compound & space group & case & method & remark & top optical phonon [cm-1] \\
\hline
In3Zr4 & P6/mmm & - & MACE-MPA-0 (machine-learned potential) & without LO-TO splitting & 207 \\
Au5V & P4/mmm & - & MACE-MPA-0 (machine-learned potential) & not the ground state; without LO-TO splitting & 203 \\
KCsBr2 & Fm-3m & lattice parameters set to RbKBr2 values & r²SCAN & without LO-TO splitting & 97 \\
CrMo3 & Immm & (001)-plane biaxial strain: +2% & r²SCAN & without LO-TO splitting & 288 \\
ZnMg3SeTe3 & Cm & (100)-plane biaxial strain: -1.5% & r²SCAN & without LO-TO splitting & 296 \\
Zr2SnBaO6 & Imm2 & - & GGA-PBEsol & without LO-TO splitting & 782 \\
GaBr2I & C2/m & P = 2 GPa & rVV10 & without LO-TO splitting & 293 \\
Ti3Se & Cmcm & - & r²SCAN & without LO-TO splitting & 300 \\
ZnSnP2 (zinc tin diphosphide) & P-4m2 & P = 4 GPa & GGA-PBEsol & without LO-TO splitting & 351 \\
Pt2P3N & P2_1 & under uniaxial strain of -3% in the [010] direction & MACE-MPA-0 (machine-learned potential) & without LO-TO splitting & 580 \\
ScInN2 & I-42d & - & GGA-PBEsol & without LO-TO splitting & 609 \\
MoW4 & Fmmm & +2.4% strain along the [010] axis, no transverse cell relaxation & r²SCAN & without LO-TO splitting & 229 \\
Zn2Hg2CdSe5 & I-4m2 & - & DFT-LDA & without LO-TO splitting & 221 \\
HgZnSn2Sb4 & I-4 & - & GAM & without LO-TO splitting & 161 \\
ZnAgLi2Ba & I4mm & - & r²SCAN & without LO-TO splitting & 283 \\
AgScBa2O4 & P4/mmm & - & MACE-MPA-0+D3(BJ) (machine-learned potential) & without LO-TO splitting & 561 \\
MgCsN3O6 & R3 & - & GGA-PBEsol & without LO-TO splitting & 1392 \\
SnZn2AuNa & I4mm & - & HSE & without LO-TO splitting & 173 \\
PtRuO4 & Cmmm & - & GGA-PBEsol & without LO-TO splitting & 724 \\
Ti3NbCN3 & P3m1 & - & GGA-PBEsol & without LO-TO splitting & 656 \\
Ga3In2P2As3 & Imm2 & - & PET-MAD-S 1.6 (machine-learned potential) & without LO-TO splitting & 347 \\
Ga2In3Sb5 & R3m & - & PET-OMat-S (machine-learned potential) & without LO-TO splitting & 196 \\
GaAg2Sr & R-3m & +1.6% strain along the [1-100] axis, no transverse cell relaxation & GGA-PBEsol & without LO-TO splitting & 170 \\
Ir2Nb & I4/mmm & - & MACE-MPA-0 (machine-learned potential) & without LO-TO splitting & 147 \\